Computed values

At the r²SCAN+rVV10 level, O/Ge(100), coverage 1.6 O nm⁻², adsorbed on the clean p(2×2) buckled-dimer reconstruction (cell area 1.28 nm²) (remark: a rebuilt layer, which a real surface needn't reach) shows a mean Bader charge before the modification (surface Ge bonded to 2 O of the added atoms) of -0.01 e, a mean Bader charge after the modification (surface Ge bonded to 2 O of the added atoms) of 1.00 e, a mean length of the intact back bonds to Ge before the modification (surface Ge bonded to 2 O of the added atoms) of 2.495 Å and a mean length of the intact back bonds to Ge after the modification (surface Ge bonded to 2 O of the added atoms) of 2.501 Å.

At the r²SCAN+rVV10 level, originally bare MgO(100) in which 0.7 O per nm² were replaced by 2 Br apiece (cell area 1.41 nm²) shows a mean Bader charge before the modification (surface Mg bonded to 1 Br of the added atoms) of 1.74 e, a mean Bader charge after the modification (surface Mg bonded to 1 Br of the added atoms) of 1.74 e, a mean length of the intact back bonds to O before the modification (surface Mg bonded to 1 Br of the added atoms) of 2.094 Å and a mean length of the intact back bonds to O after the modification (surface Mg bonded to 1 Br of the added atoms) of 2.093 Å.